Crystal	Functional	Lowest optical phonon at the zone centre (negative if imaginary) [cm⁻¹]	Mean electronic relative permittivity	Long-wavelength refractive index (mean over directions)	Birefringence (extraordinary less ordinary index)
wurtzite MgTe	DFT (PBE)	39.42	5.480	2.341	0.026